Q: What does DFT-PBEsol give for the (100) surface plane of rhodium nickel arsenide (RhNiAs) in P4/nmm (5.3 Å film) (remark: doubtful)?
A: The density of states within about 0.2 eV of the Fermi level is 0.652 states/eV per atom.

Q: What does DFT-PBE give for a neutral Co-on-Al antisite defect in B2 cobalt aluminide in Pm-3m (32-atom cell)?
A: The density of states within about 0.4 eV of the Fermi level is 0.599 states/eV per atom, the spin polarisation near the Fermi level is -9.89 %, the net spin moment of the cell is 3.318 μB and the largest spin moment on one atom is 1.577 μB.

Task: estimate the DFT-PBE result for ordered Ga0.2Al0.8P0.6As0.4 in Imm2.
Answer: volume 21.9 Å³/atom

Task: estimate the DFT-PBE result for c-silicon(001) (8.2 Å film, hydrogen-capped).
Answer: surface energy relative to the bulk and H2 molecules 0.469 J/m²

Q: What does DFT-PBE give for the (010) surface plane of strontium zirconium gallium antimonide (SrZrGaSb) in Amm2 (8.4 Å film)?
A: The density of states within about 0.2 eV of the Fermi level is 1.012 states/eV per atom.

Task: estimate the MACE-MPA-0 (machine-learned potential) result for Nb substituting for W in tetragonal WSi2 in I4/mmm (under -0.5% of biaxial strain in the (001) plane, 1 in 9).
Answer: substitution energy -0.36 eV

Q: What does DFT-PBE give for a neutral Si vacancy defect (next to 3 C) in Si2CGe in P3m1 (32-atom cell)?
A: The mean outward shift of the defect site's first shell of neighbours is 0.066 Å and the largest shift of a host atom is 1.957 Å.

Q: What does HSE06@PBE give for low cristobalite (silicon dioxide)?
A: The calculated widest gap near the Fermi level is 7.406 eV and the calculated gap between filled and empty levels is 7.406 eV.
In the lab, SiO2 (amorphous, fused silica) shows a band gap of 9.0 eV (298 K).